{"formula": "PbPoMnO₆", "sg": "No. 149", "case": "neutral point defect Pbᵢ, 27-atom cell, from the pure elements", "xc": "PBEsol", "remark": "doubtful: the cell isn't fully relaxed", "defect formation energy [eV]": -0.6}
{"formula": "Pd₄Au₃In₂ intermetallic", "sg": "No. 12", "case": "neutral point defect V_Pd (next to 6 Au, 3 In and 3 Pd), 36-atom cell, from the pure elements", "xc": "HSE06", "remark": "doubtful: it includes the strain energy of another functional's geometry", "defect formation energy [eV]": 1.3}
{"formula": "WPd12In3", "sg": "P4/mmm", "case": "neutral Pd vacancy (site 4 of 5), 32-atom cell, from the pure elements", "xc": "PBEsol", "defect formation energy [eV]": 2.0}
{"formula": "Hf6GaBi2", "sg": "P-62m", "case": "neutral O interstitial, 27-atom cell, from the pure elements", "xc": "r2SCAN", "remark": "doubtful", "defect formation energy [eV]": -4.1}
{"formula": "GaAlPSb", "sg": "No. 156", "case": "neutral point defect Ga_P (site 1 of 3), 48-atom cell, from the pure elements", "xc": "HSE06", "remark": "doubtful: it includes the strain energy of another functional's geometry", "defect formation energy [eV]": 2.4}
{"formula": "Pb3SSe2", "sg": "P-1", "case": "neutral Pb vacancy (site 3 of 4), 24-atom cell, from the pure elements", "xc": "PBEsol", "defect formation energy [eV]": 2.2}
{"formula": "tantalum niobium vanadium nitride (Ta₂NbV₃N₆)", "sg": "No. 174", "case": "neutral point defect Vac_Ta (site 2 of 2), 36-atom cell, from the pure elements", "xc": "r2SCAN", "defect formation energy [eV]": 4.8}
{"formula": "MgCd₃SeTe₃", "sg": "No. 25", "case": "neutral point defect V_Cd (site 2 of 3), 32-atom cell, from the pure elements", "xc": "HSE06", "remark": "doubtful: it includes the strain energy of another functional's geometry", "defect formation energy [eV]": 3.8}